First-principles data

chalcopyrite As2GeZn | DFT (r2SCAN) | bulk modulus: 70 GPa
In2O7V2 in Fd-3m, No. 227, start: HSE06 | DFT (HSE06) | band gap of the HSE06 run from which G0W0 starts: 1.98 eV
NbNi12Sb3 in P4/mmm, No. 123 | DFT (r2SCAN) | formation energy: -0.13 eV/atom
BeMgSe2 in Pna21, No. 33 | hybrid DFT (HSE06) | theoretical least direct gap: 4.12 eV
orthorhombic MnCoSi in Pnma | DFT (r2SCAN) | volume that the moments add: 10.94 % | magnetic deformation: 2.42 %
SZr3 in P42/n, No. 86 | DFT (r2SCAN) | volume: 19.3 Å³/atom
Ca3NbO6 in R-3 | DFT (r2SCAN) | bulk modulus: 109 GPa
H5Li2Pt2 in Imma, No. 74 | the RPA on formation and cohesion (on r2SCAN's orbitals) | cohesive energy by the RPA: 3.07 eV per atom | formation energy by the RPA: -0.22 eV per atom
HfMo2Nb6(101) surface in C2/m, No. 12 | DFT (r2SCAN) | surface energy: 2.46 J/m2
CuNbO3 in C2/m | r2SCANh | formation energy: -2.17 eV/atom
Ga2HfTa3(113) surface in Fmm2, No. 42 | DFT (r2SCAN) | surface energy: 2.49 J/m2
FeGeMn(01-12) surface in P-3m1, No. 164 | DFT (r2SCAN) | surface energy: 1.34 J/m2